Calculated properties

## isolated neutral Li–Ti diatomic system, lowest state found, E(AB) − E(A) − E(B)
scalar-relativistic PBE0 results
remark: not checked against measurements
interatomic potential at 2.2 Å: -0.340 eV

## beta-Si3N4, substitutional Au on the Si site (Au_Si), total magnetic moment 1 μB for q = -2 and 0 μB for q = -3
r2SCAN results
remark: this method missed its lab check
(3-/2-) level relative to the valence band maximum: 2.74 eV
(3-/2-) level's depth below the conduction band minimum: 2.25 eV

## tausonite (SrTiO3), Si in an interstitial position (Si_i)
HSE06 + a hydrogenic model with r2SCAN's band mass results
remark: a lower state may be missing; the host's gap is unsure; this method missed its lab check
(3+/4+) level relative to the valence band maximum: 3.31 eV
(3+/4+) level's depth below the conduction band minimum: 0.02 eV
(2+/3+) level relative to the valence band maximum: 3.33 eV
(2+/3+) level's depth below the conduction band minimum: 0.00 eV
(+/2+) level relative to the valence band maximum: 3.33 eV
(+/2+) level's depth below the conduction band minimum: 0.00 eV

## isolated neutral Si–Sn diatomic system, lowest state found, E(AB) − E(A) − E(B)
scalar-relativistic PBE0 results
remark: not checked against measurements
interatomic potential at 2.2 Å: -2.266 eV

## the gas-phase dissociation Ir(iPr-amd)(CO) → Ir(iPr-amd) + CO, iPr-amd: N,N'-diisopropylacetamidinato
ωB97M-V//ωB97X-D3(BJ) results
remark: not checked against measurements; far from the other functionals
D_0: 2.99 eV

## antipolar o-Hf0.5Zr0.5O2 (Pbca) with 6.25% Gd cation substitution compensated by 1.56% vacancies on the O sublattice, epitaxially strained to the (111) plane of the polar phase at +2% biaxial strain, in its own lowest-energy orientation, single Hf15Zr15Gd2O63 SQS
r2SCAN+rVV10 results
remark: not checked against measurements
min(a_pc, b_pc, c_pc): 5.082 angstrom
intermediate pseudocubic lattice parameter: 5.134 angstrom
pseudocubic long-axis length: 5.294 angstrom

## Al2O3 (space group R-3c), corundum-type structure, in compression along [2-1-10], other stresses relaxed
r2SCAN results
ε_trans (⊥ load, ⊥ [01-10]) at ε_axial = −12%: 2.9 %
ε_trans (⊥ load, ⊥ [01-10]) at ε_axial = −13%: 3.5 %
ε_trans (⊥ load, ⊥ [01-10]) at ε_axial = −14%: 5.0 %

## amorphous SiO2 with 4.1 OH per nm², phenylphosphonic acid adsorbed, 1.45 nm² cell, gas at 10 Pa
transition-state theory on rev-vdW-DF2//r2SCAN+rVV10 results
remark: not checked against measurements; one patch of a glass that a learned potential made; the slab has a lower form
base-10 logarithm of the equilibrium fractional coverage of the intact adsorbate at 250 °C, without reactions: -1.3